Calculated properties

DFT-r2SCAN predicts that L21 GaVRu2 has a phonon-limited resistivity at 300 K along the best direction in r2SCAN of 24.28 μΩ cm, a ratio of the highest to the lowest resistivity by direction in r2SCAN of 1, a phonon-limited resistivity at 77 K by Ziman's formula in r2SCAN of 2.84 μΩ cm, a rise of the phonon-limited resistivity with temperature at 300 K in r2SCAN of 0.378 % per K, a Drude lifetime of the electrons at 300 K in r2SCAN of 44.2 fs and a plasma energy in r2SCAN of 2.14 eV.